Calculated properties

Task: estimate the GGA-PBE result for B2 FeCo (space group Pm-3m).
Answer: mass per unit volume 8.308 g/cm³, mean nearest-neighbor separation 2.461 angstrom, length of lattice vector a 2.841 angstrom and mean Co-site bond distance (CN = 8) 2.461 angstrom
In the lab, FeCo (Pm-3m) shows a density of 8.23 g/cm³ (wairauite, calculated from X-ray cell) and a = 2.855 Å (CsCl type (B2)).

Task: estimate the r²SCAN result for CaMgNH (space group I41md, #109).
Answer: mass per unit volume 2.459 g/cm³ and mean nearest-neighbor separation 2.204 angstrom

Task: estimate the GGA-PBEsol result for AgNa2N (space group P4/mmm, #123).
Answer: mass per unit volume 2.990 g/cm³, mean nearest-neighbor separation 2.210 angstrom, length of lattice vector a 4.809 angstrom, lattice constant c 4.031 angstrom and mean Na-site bond distance (CN = 2) 2.405 angstrom

Q: What does GGA-PBE give for AgAlTe2 (space group R-3m)?
A: The mass per unit volume is 6.462 g/cm³, the mean nearest-neighbor separation is 2.889 angstrom, the length of lattice vector a is 4.090 angstrom, the lattice constant c is 20.76 angstrom and the mean Ag-site bond distance (CN = 6) is 3.010 angstrom.

Q: What does r2SCAN+rVV10 give for GeGa2Sb2S7 (space group P3m1, #156)?
A: The mass per unit volume is 4.458 g/cm³, the mean nearest-neighbor separation is 2.554 angstrom, the length of lattice vector a is 3.717 angstrom, the lattice constant c is 21.17 angstrom and the first-shell ⟨d⟩ at the S site is 2.641 angstrom.

Q: What does GGA-PBE give for GeSn5N8 (space group I-4)?
A: The mass per unit volume is 6.297 g/cm³, the mean nearest-neighbor separation is 1.996 angstrom, the length of lattice vector a is 7.479 angstrom, the lattice constant c is 7.337 angstrom and the mean Sn-site bond distance (CN = 4) is 2.070 angstrom.

Q: What does GGA-PBEsol give for B2 AlNi (space group Pm-3m)?
A: The mass per unit volume is 6.067 g/cm³, the mean nearest-neighbor separation is 2.479 angstrom, the length of lattice vector a is 2.862 angstrom and the mean Ni-site bond distance (CN = 14) is 2.643 angstrom.
When it is measured, the density is 5.9 g/cm³ (298 K) and a = 2.882 Å (B2).

Task: estimate the GGA-PBEsol result for Ti5NiGe3Si3 (space group Imm2, #44).
Answer: mass per unit volume 5.634 g/cm³, mean nearest-neighbor separation 2.431 angstrom, length of lattice vector a 4.773 angstrom, b-axis lattice constant 12.10 angstrom, lattice constant c 6.125 angstrom and first-shell ⟨d⟩ at the Ti site 2.841 angstrom